Calculated properties

Q: What does optB88-vdW//r2SCAN+rVV10 give for the reaction HfCp(NMe2)3 → Hf(C5H5)(NMe2)2* + NMe2* (HfCp(NMe2)3 = (cyclopentadienyl)tris(dimethylamido)hafnium) at a full inhibitor layer of butylphosphonic acid (bound by BuPO3H2 → PC4H10O3* + ½ H2; 5.7 per nm²), less one molecule per cell, on clean Ru(0001) (1.57 nm² periodic slab model) (remark: not checked against measurements; a surface atom is drawn up, over an unknown barrier; from a constrained structure, not a true saddle; its electronic state is in doubt; the reference layer relaxed to a lower form)?
A: The TS energy relative to separated reactants is 6.67 eV, the barrier height measured from the adsorbed state is 7.53 eV and the change in transition-state energy due to the inhibitor (inhibited − uninhibited, most favorable site on each) is 8.37 eV.

Q: What does PBE0-D3(BJ)/SMD//B3LYP-D4 with 12 explicit outer waters give for the aqueous half-reaction [RuO4]⁻ + H2O + H⁺ + e⁻ ⇌ [RuO3(OH)(H2O)]⁻ (remark: the method's mean absolute error on like measurements is 0.19 V)?
A: The standard electrode potential relative to the standard hydrogen electrode (SHE) is 1.36 V.

Q: What does r2SCAN+rVV10 give for the reaction N-H* + MoCl5 → N-MoCl4* + HCl on α-cristobalite SiO2(101) with 4.9 NH2 per nm² (1.63 nm² cell) (remark: the slab has a lower form; the surface is metastable, as it has a lower form)?
A: The length of the new Mo-N bond in the product is 1.82 Å.

Q: What does ωB97M-V//ωB97X-D3(BJ) give for gaseous IF2 (name: iodine difluoride) (remark: not checked against measurements)?
A: The first vertical ionization energy is 11.12 eV, the adiabatic IE is 9.86 eV, the electron affinity at the fixed neutral geometry is 3.45 eV, the adiabatic electron affinity E_ea is 4.03 eV and the anion VDE is 4.18 eV.

Q: What does ωB97X-D3(BJ) give for gaseous TaF4(OiPr)⁻ (doublet, anion of: tetrafluoro(isopropoxo)tantalum)?
A: The net spin on the OCH(CH₃)₂ ligand by Hirshfeld partitioning is 0.07.

Task: estimate the HSE06 on r2SCAN+rVV10 geometries result for a bilayer of α-In2Se3-type Ga2Se3 (fourfold side down) in AbBcA BcCaB stacking (sites lettered from the bottom, anions in capitals) (remark: not checked against measurements).
Answer: calculated E_gap 0.60 eV

Q: What does r2SCAN+rVV10 on rev-vdW-DF2 geometries give for an ordered monolayer of the phosphonic acid C18H39O3P (R-PO(OH)2 → RPO3H* + ½ H2, R = octadecyl) on clean Cu(111) (grafting density 3.64 molecules/nm², 1 per simulation cell) (remark: this kind of calculation missed its lab check; such changes were mostly too negative)?
A: The change in work function after coating (Δφ) is -0.99 eV.

Q: What does optB88-vdW//rev-vdW-DF2 give for CoHCl(a) → CoCl(a) + H(a) on the Co(0001) facet (remark: the same calculation in rev-vdW-DF2 missed its lab check)?
A: The forward barrier E_a,fwd, referenced to the adsorbed reactant is 0.21 eV.

Task: estimate the LAK on r2SCAN geometries result for an O atom (neighbours Ga at 1.78 Å (which has 3 O), Zn at 1.94 Å (5 O), Zn at 2.05 Å (6 O); 2.83 Å from the defect) at an O vacancy (charge +1; the missing O was bonded to 1 In, 1 Ga and 2 Zn; nearest metals Ga at 1.9 Å, Zn at 2.2 Å, Zn at 2.3 Å, In at 2.5 Å and Zn at 3.3 Å) in amorphous InGaZnO4 (remark: a learned potential made the glass; it may ionize in a larger cell; this form is never the stable one in HSE06).
Answer: s-orbital spin population in the atom's PAW sphere 0.005 electrons and p-orbital spin population in the atom's PAW sphere 0.049 electrons

Q: What does DFT (LDA) give for polar orthorhombic (Pca21) Hf0.5Zr0.5O2 with Ga on 6.25% of the cation sites and compensating vacancies on 1.56% of the O sites ((001) film at -1% biaxial strain, one quasi-random Hf15Zr15Ga2O63 cell) (remark: not checked against measurements)?
A: The mean static k value at fixed strain is 24.0, the ε_⊥ (static, normal to the film plane, fixed strain) is 27.7, the direction-averaged optical permittivity is 5.27, the static dielectric constant for E ∥ a (long axis), clamped cell is 19.9, the static dielectric constant along b at fixed strain is 24.3 and the static relative permittivity ε_r along the polar c-axis at constant strain is 27.7.

Task: estimate the optB88-vdW//rev-vdW-DF2 result for an adlayer of SiH3 on Mo(111) (1.2 nm² cell) (remark: lies above a mixture of thinner and denser layers in rev-vdW-DF2).
Answer: mean formation energy per adsorbate at 1.7 per nm², against SiH4(g) and H2(g) -2.45 eV, mean formation energy per adsorbate at 2.5 per nm², against SiH4(g) and H2(g) -2.53 eV, mean formation energy per adsorbate at 3.3 per nm², against SiH4(g) and H2(g) -2.60 eV and mean formation energy per adsorbate at 4.2 per nm², against SiH4(g) and H2(g) -2.62 eV

Q: What does DFT (r2SCAN) give for the MnP-type NiSi(010) / CsCl-type NiAl(110) junction (stack order bottom → top, 3:8 coincidence-lattice match, strained by at most 2.8%, twist angle 6° between consecutive crystals' close-packed rows) (remark: an idealized interface; a lower structure may exist)?
A: The net QTAIM charge per unit area of the lower NiSi is -2.9 e/nm² and the net Bader charge per unit area of the upper NiAl is 2.9 e/nm².

Task: estimate the DFT (LDA) result for perovskite SrTiO3 with 6 Sr replaced by Y and 6 Ti by Al in a supercell of 8 formula units (1 SQS cell, unstressed, sp. gr. Pm, a_pc ≤ b_pc ≤ c_pc) (remark: the same calculation in PBEsol on the r2SCAN+rVV10 structure missed its lab check).
Answer: optical relative permittivity parallel to a 4.60, high-frequency relative permittivity ε_∞ in the b direction 4.67 and clamped-ion dielectric constant in the c direction 4.55

Q: What does ωB97M-V//r2SCAN+rVV10 give for the reaction OH* + AcOH → OAc* + H2O (AcOH = acetic acid) on amorphous Al2O3 with 7.2 OH per nm² (1.11 nm² cell) (remark: r2SCAN+rVV10 missed its lab check on barriers; one patch of a glass that a learned potential made; the slab has a lower form)?
A: The TS energy relative to separated reactants is -0.85 eV.

Task: estimate the transition-state theory on HSE06-D3(BJ)//r2SCAN+rVV10 result for the reaction [C5H7O2]* + MoO2Br2 → Br* + [C5H7O2]MoO2Br at a full inhibitor layer of acetylacetone (enol) (bound by Hacac + NH2* → C5H7O2* + NH3; 3.4 per nm²), less one molecule per cell, on a-Si3N4 with an areal density of 4.3 per nm² for NH2 and 4.3 per nm² for NH (lateral cell area 1.16 nm², under 10 Pa of gas) (remark: not checked against measurements; its edge-sharing tetrahedra may be unusually reactive; one patch of a glass that a learned potential made; the slab has a lower form; with estimated vibrations).
Answer: log10 of the site-normalized net reaction rate in s⁻¹ at 250 °C, with competing channels neglected -17.1, log10 of the site-normalized net reaction rate in s⁻¹ at 400 °C, with competing channels neglected -13.3 and log10 of the site-normalized net reaction rate in s⁻¹ at 550 °C, with competing channels neglected -10.9

Task: estimate the PBEsol + Landauer transport result for the fcc Rh(111) / 7 atomic planes of bcc W(110) / fcc Rh(111) junction (listed from the bottom up, matched at 6:5:6 surface cells, strained by up to 2.6%, each crystal's close-packed rows turned from the last one's by 19° then 19°, the two leads twinned) (remark: the same calculation in r2SCAN missed its lab check on sharp joins of pure metals; an idealized interface).
Answer: specific resistance 2.21 fΩ m², mean reflection coefficient for electrons 83.0 % and specific Landauer conductance (per unit area) 0.3762 ×10¹⁵ S/m²

Q: What does ωB97M-V/SMD//B3LYP-D4 give for the first intermediate in the aqueous cleavage of the Si-O bond of SiF3-OB(OH)2 (a cluster model of borosilicate glass) by water (3 further explicit waters, in pure water, associative path; at this point: adduct)?
A: The Si(central)–O(leaving) Wiberg index is 0.69, the net atomic charge of the silicon centre from intrinsic atomic orbitals is 2.05 e and the IAO atomic charge on the departing O atom is -0.87 e.

Q: What does r2SCAN+rVV10 give for one Y atom on free-standing monolayer h-BN with a six-atom hole (one ring) whose 6 rim atoms each carry one H (remark: not checked against measurements; assumes that the spin changes freely)?
A: The trans-sheet penetration energy barrier measured from the as-landed position is 0.59 eV.

Q: What does scalar-relativistic Hartree-Fock give for the aluminum–lanthanum neutral-atom pair in isolation (head-on impact, CM-frame energies, lowest electronic state obtained) (remark: not checked against measurements)?
A: The r_min(E = 1000 eV) is 0.554 Å and the r_min(E = 3000 eV) is 0.3722 Å.

Q: What does scalar-relativistic MP2 give for an isolated pair of neutral Mn and Au atoms (lowest electronic state found, relative to the separate atoms) (remark: not checked against measurements)?
A: The interatomic potential energy U(r) at r = 2.2 Å is -1.790 eV.

Q: What does transition-state theory on HSE06-D3(BJ)//r2SCAN+rVV10 with a ωB97M-V cluster correction give for the etch step (*Ge)2(*GeH)GeH + HF(g) + NH3(g) → (*Ge)2(*GeH)GeF + H2(g) + NH3(g) (HF replacing H, with NH3 as the proton's relay) on (2×1)-reconstructed Ge(100) surface with each dimer atom capped by a single H (lateral cell size: 1.28 nm²) (remark: r2SCAN+rVV10 missed its lab check on barriers)?
A: The log base 10 of the per-second reaction rate constant of the adsorbed species at 25 °C is -11.2, the log base 10 of the per-second reaction rate constant of the adsorbed species at 250 °C is -0.9 and the log base 10 of the per-second reaction rate constant of the adsorbed species at 600 °C is 4.6.

Task: estimate the r2SCAN + SOC result for cubic AlZr3 in Pm-3m, cubic (after r2SCAN structural relaxation).
Answer: ρ₀λ product (constant mean free path approximation) 14.6 ×10⁻¹⁶ Ω m²

Q: What does r2SCAN+rVV10 give for a free-standing (100) film of 6 cation layers cut from body-centred tetragonal (P42/mnm) ZnO (indexed with a = 5.5 Å, b = 5.5 Å, c = 3.3 Å, no adsorbates) (remark: not checked against measurements)?
A: The average bond length of 3-fold coordinated surface O is 1.88 Å, the average q_Bader of surface O bound to 3 cations is -1.23 e, the average bond length of 4-fold coordinated surface O is 1.97 Å and the average q_Bader of surface O bound to 4 cations is -1.26 e.

Task: estimate the ωB97M-V/SMD//B3LYP-D4 result for the first transition state in the aqueous cleavage of the Si-Si bond of Si(SiH3)2(OH)-SiH3 (a cluster model of silicon) by F⁻ (1 further explicit water, etchant at 1 mol/L, associative path; at this point: Si-F forms).
Answer: Si(central)–Si(leaving) Wiberg index 0.93, net atomic charge of the silicon centre from intrinsic atomic orbitals 0.67 e, IAO atomic charge on the departing Si atom 0.34 e and Wiberg bond index (WBI) for the incipient Si–F bond 0.20